DFT results

compound & case & method & remark & result \\
\hline
AbA-BcB-AbA-CaC-AcA-stacked 5-layer WSe2 & stacking listed bottom to top, anions in uppercase & HSE06-D3(BJ) on r2SCAN+rVV10 geometries & not checked against measurements & potential step ΔV (upper minus lower vacuum) 46.6 mV; out-of-plane 2D polarisation (positive upwards) 0.413 pC/m \\
vdW bilayer of InSe with zero twist angle and AbbA BccB stacking & vertical pressure P_z = 2 GPa, site labels in bottom-up order, uppercase anions & rev-vdW-DF2 & not checked against measurements & potential step ΔV (upper minus lower vacuum) -13.5 mV; wavenumber of the rigid-layer shear mode 19.2 cm⁻¹; layer-breathing mode (LBM) frequency for rigid layers 34.0 cm⁻¹; average electrostatic potential at the top-layer atoms relative to the bottom-layer atoms -14.4 mV \\
a bilayer of α-In2Se3 (fourfold side up) on α-In2Se3 (fourfold side down) in AbBcA BaCcB stacking & at -2% biaxial strain, sites lettered from the bottom, anions in capitals & rev-vdW-DF2 & not checked against measurements; a layer's own planes slip at some shifts, so it may keep its form only by symmetry & potential step ΔV (upper minus lower vacuum) 27.6 mV; wavenumber of the rigid-layer shear mode 12.2 cm⁻¹; layer-breathing mode (LBM) frequency for rigid layers 21.3 cm⁻¹; average electrostatic potential at the top-layer atoms relative to the bottom-layer atoms 28.1 mV \\
monolayer MoSSe (Se-Mo-S from bottom to top) on monolayer WSe2 with AbA BcB stacking & stacking notation starts at the bottom, capitals mark anions, common in-plane lattice imposed on the layers & optB86b-vdW & not checked against measurements & potential step ΔV (upper minus lower vacuum) -824.3 mV; wavenumber of the rigid-layer shear mode 16.8 cm⁻¹; layer-breathing mode (LBM) frequency for rigid layers 28.6 cm⁻¹ \\